First-principles data

| Crystal | System | Theory | Remark | Energy relative to the polar o-phase (Pca2_1) [meV per formula unit] |
|---|---|---|---|---|
| La,Ta:Hf0.5Zr0.5O2, orthorhombic Pbcn, 3.12% La + 3.12% Ta on cation sites | fully relaxed, single Hf15Zr15LaTaO64 SQS | DFT (r2SCAN) | not checked against measurements | 32.8 |
| antipolar Pbca HfO2 co-doped with 6.25% La on the cation sublattice and 3.12% F on the anion sublattice | fully relaxed, single Hf30La2O62F2 SQS | r²SCAN+rVV10 | not checked against measurements | -11.7 |
| non-polar orthorhombic (Pbcn) Hf0.5Zr0.5O2 with Lu on 12.5% of the cation sites and Nb on 12.5% of the cation sites | stress-free, one quasi-random Hf12Zr12Lu4Nb4O64 cell | HSE06 on r²SCAN+rVV10 geometries | not checked against measurements | -4.5 |
| tetragonal (P42/nmc) Hf0.5Zr0.5O2 with Gd on 12.5% of the cation sites and Ta on 12.5% of the cation sites | stress-free, one quasi-random Hf12Zr12Gd4Ta4O64 cell | r²SCAN+rVV10 | this method missed its lab check | -5.9 |